First-principles data

PBE0-D3(BJ)//ωB97X-D3(BJ) predicts that the gas-phase ion-pair formation e⁻ + CrF4 → CrF3⁺ + F⁻ + e⁻ (remark: not checked against measurements) has a reaction threshold energy from thermochemistry at 0 K of 11.86 eV.
r²SCAN+rVV10 gives EtOH adsorbed on amorphous SiO2 with 4.1 Si-CH3 per nm² (molecular adsorbate, areal density 0.69 nm⁻²) (remark: not checked against measurements; one small patch, and a learned potential made the glass) an E$_{slab}$+ads − E$_{slab}$ − E$_{ads}$,free of -0.50 eV.
r²SCAN gives an O atom (bonded to 1 In and 2 Ga; 2.75 Å from the defect) at an O vacancy (charge 0; the missing O was bonded to 2 In and 1 Zn; nearest metals Zn at 1.7 Å, In at 1.8 Å, In at 2.3 Å, Ga at 3.2 Å and Ga at 3.2 Å) in amorphous InGaZnO$_{4}$ generated with a cooling rate of 270 K/ps (remark: not checked against measurements; a learned potential made the glass; with the core hole its sign may differ) an initial-state chemical shift of the O 1s binding energy from its mean in the defect-free film of -0.14 eV and an O 1s binding energy shift in the initial-state approximation, relative to the same atom without the defect of -0.12 eV.
optB86b-vdW on r²SCAN geometries gives Cu interstitial migration in titanium(IV) carbide (Fm-3m) (remark: not checked against measurements) a migration barrier in all three dimensions of 2.02 eV, a dissolution energy of Cu at the rate-limiting saddle point (reference: bulk copper) of 7.54 eV, a true interstitial energy above the ground-state configuration on a host lattice site of 0.44 eV and an activation energy for migration as a true interstitial, with no stop on a host atom's site of 1.58 eV.